Sb2Se2Te (R-3m); PBE+D4; min. optical phonon freq. at Γ (imag. as negative): 60.32 cm⁻¹
AuZn3 (R-3m); PET-OMat-S (machine-learned potential); min. optical phonon freq. at Γ (imag. as negative): 44.65 cm⁻¹
Ge1 O4 Si1 (Cmmm, no. 65), biaxially strained by +1.6% in the (001) plane; GGA-PBE; min. optical phonon freq. at Γ (imag. as negative): 187.5 cm⁻¹
Al4 N3 P1 (Pm, no. 6); GGA-PBE; min. optical phonon freq. at Γ (imag. as negative): 156.3 cm⁻¹